{"formula": "monoclinic FeO₄Ta(001) slab", "sg": "P2₁/c, #14", "case": "10.2-Å-thick slab", "xc": "DFT (r2SCAN)", "remark": "not the ground state", "surface energy per unit area [J m-2]": 1.31}
{"formula": "MgIn2TiN4", "sg": "P-6m2", "case": "(11-20) surface, 3.5 Å film", "xc": "DFT (PBEsol)", "⟨dNN⟩ [Å]": 1.974, "distance between the top and bottom atomic planes of the slab [Å]": 2.484, "minimum interatomic distance [Å]": 1.782}
{"formula": "rock-salt NZr(110) slab", "case": "9.6-Å-thick slab", "xc": "DFT (LDA)", "vacuum work function [eV]": 3.06, "measured": "NZr (Fm-3m): work function 3.9 eV"}
{"formula": "monoclinic AlGaO₃", "xc": "PET-OMAD-S+D3(BJ) (machine-learned potential)", "E_mix (ref. Al₂O₃ and Ga₂O₃, both C2/m) [meV per atom]": -16.07}
{"formula": "tetragonal ordered Al₀.₅Ga₀.₅N(100) slab", "sg": "P-4m2, #115", "case": "14.1-Å-thick slab", "xc": "PBE0", "calculated lowest direct band-gap energy E_dir [eV]": 4.251}
{"formula": "tetragonal F₂Mg", "case": "copper atom occupying a magnesium lattice site (Cu_Mg), 1-in-8 doping, with -2.4% equibiaxial strain parallel to (001)", "xc": "DFT (PBEsol)", "substitutional energy [eV]": 6.52}
{"formula": "orthorhombic PW(001) slab", "case": "12.5-Å-thick slab", "xc": "DFT (PBE)", "vacuum work function [eV]": 4.82}
{"formula": "CaC2-II", "sg": "C2/c", "xc": "PBE0@PBE", "calculated lowest direct band-gap energy E_dir [eV]": 4.805}
{"formula": "ZrSiN2F2", "sg": "Fdd2", "case": "(010) surface, 9.8 Å film", "xc": "HSE06@PBE", "calculated band gap Eg [eV]": 4.23}
{"formula": "TaNbC2", "sg": "R-3m", "case": "neutral C vacancy, 28-atom cell, from the pure elements", "xc": "DFT (PBEsol)", "formation energy [eV]": 0.32}
{"formula": "monoclinic PS₃Zn", "sg": "C2/m, #12", "case": "2D slab, 1L", "xc": "PBE+D3(BJ)", "cleavage energy [J m-2]": 0.32}
{"formula": "α-SnS", "sg": "Pnma", "case": "(010) surface, 8.1 Å film", "xc": "DFT (PBE)", "⟨dNN⟩ [Å]": 2.563, "distance between the top and bottom atomic planes of the slab [Å]": 5.940, "minimum interatomic distance [Å]": 2.521}
{"formula": "trigonal Cd₃S₂Te(11-20) slab", "sg": "P-3m1, #164", "case": "6.0-Å-thick slab", "xc": "MACE-MPA-0 (machine-learned potential)", "surface energy per unit area [J m-2]": 0.44}
{"formula": "orthorhombic ordered Mg₀.₅Zn₀.₅O(010) slab", "sg": "Cmmm, #65", "case": "3.9-Å-thick slab", "xc": "DFT (PBE)", "vacuum work function [eV]": 4.82}
{"formula": "trigonal ordered In₀.₅Ga₀.₅As(11-20) slab", "sg": "P3m1, #156", "case": "6.2-Å-thick slab", "xc": "DFT (r2SCAN)", "electron affinity χ [eV]": 4.28}
{"formula": "tetragonal B₂S₂Te", "sg": "I4₁md, #109", "case": "tin atom occupying a boron lattice site (Sn_B), 1/12 substitution", "xc": "DFT (PBE)", "remark": "doubtful: the moment doesn't fit the electron count, so bands are partly filled on this k-mesh", "total magnetization of the cell [Bohr magnetons]": 0.868, "max. atomic spin moment ms [Bohr magnetons]": 0.149}
{"formula": "B2 CoAl", "sg": "Pm-3m", "case": "Ga substituting for Al, 1 in 16", "xc": "MACE-MPA-0 (machine-learned potential)", "substitutional energy [eV]": 0.64}
{"formula": "3R-MoS2", "sg": "R3m", "case": "sheet, 2 layers", "xc": "non-SCC DFTB+LJ (tight binding)", "hole effective mass (harmonic mean over directions) [m_e]": 0.671}
{"formula": "FePS₃", "case": "neutral phosphorus vacancy defect (Vac_P) in a sheet, simulation box of 30 atoms", "xc": "DFT (PBEsol)", "out-of-plane distance between the outermost atoms [Å]": 2.983, "average outward relaxation of the first-neighbor shell around the defect [Å]": -0.386, "maximum host-atom displacement Δr_max [Å]": 1.030}
{"formula": "tetragonal GaMnNi₂", "sg": "I4/mmm, #139", "xc": "DFT (PBE)", "magnetic moment per atom [μB per atom]": 1.05, "measured": "GaMnNi2 (L21, Fm-3m): saturation moment per atom 1.04 μB (spontaneous magnetisation at 4.2 or 5 K)"}
{"formula": "Ga2Al3As5", "sg": "P1", "case": "neutral Al-on-Ga antisite (site 1 of 2), 30-atom cell", "xc": "DFT (r2SCAN)", "calculated width of the largest electronic gap close to EF [eV]": 1.609, "calculated electronic gap between occupied and empty levels [eV]": 1.609}
{"formula": "rhombohedral AlN₄Sc₂Y(11-20) slab", "sg": "R3m, #160", "case": "8.0-Å-thick slab", "xc": "DFT (LDA)", "electron affinity χ [eV]": 2.39}
{"formula": "Nb2SSe3", "sg": "P-6m2", "xc": "PBE+D3(BJ)", "cell parameter a [Å]": 3.398, "unit-cell edge length c [Å]": 24.78}
{"formula": "cubic B₆Mg₃Ni₂₀", "sg": "Fm-3m, #225", "case": "platinum atom occupying a nickel lattice site (Pt_Ni) (14-fold site), 1/20 substitution", "xc": "DFT (PBEsol)", "cell parameter a [Å]": 10.52, "⟨d⟩ from the doped site to its 2 NNs [Å]": 2.160, "relative change in volume per atom [%]": 2.032}
{"formula": "ScGaAl2P4", "sg": "Pm", "xc": "DFT (r2SCAN)", "calculated density [g cm⁻³]": 2.793, "⟨dNN⟩ [Å]": 2.387, "cell parameter a [Å]": 6.387, "cell length b [Å]": 3.915, "unit-cell edge length c [Å]": 13.91, "β (conventional cell) [°]": 90.10}
{"formula": "orthorhombic Co₂P(001) slab", "case": "9.8-Å-thick slab", "xc": "DFT (PBE)", "remark": "doubtful: it includes the strain energy of another functional's geometry", "surface energy per unit area [J m-2]": 1.92}
{"formula": "L12 Ir₃Sc(111) slab", "case": "4.5-Å-thick slab", "xc": "DFT (r2SCAN)", "vacuum work function [eV]": 4.35}
{"formula": "HfTiO4", "sg": "P21/m", "xc": "DFT (PBEsol)", "average distance between Hf and its 5 nearest neighbours [Å]": 2.011}
{"formula": "orthorhombic Ag₂Al₆Nb₄Si₃Zn", "sg": "Pmm2, #25", "xc": "DFT (PBE)", "enthalpy of formation [eV atom⁻¹]": -0.27}
{"formula": "monoclinic As₂Se₃", "sg": "C2/m, #12", "case": "neutral selenium vacancy defect (Vac_Se) (site 3 of 3), As-rich environment, 30 atoms per supercell", "xc": "SevenNet-l3i5+D3(BJ) (machine-learned potential)", "formation energy [eV]": 0.95}
{"formula": "TiRuO4", "sg": "Cmmm", "case": "(010) surface, 13.3 Å film", "xc": "DFT (LDA)", "remark": "doubtful: it includes the strain energy of another functional's geometry", "surface energy per unit area [J m-2]": 0.88}
{"formula": "monoclinic Ge₃IrPd₃Pt₂", "sg": "Pm, #6", "xc": "DFT (PBE)", "remark": "doubtful: it includes the strain energy of another functional's geometry", "E_mix (ref. PdPtGe and PdIrGe, both Pm) [meV per atom]": 9.603}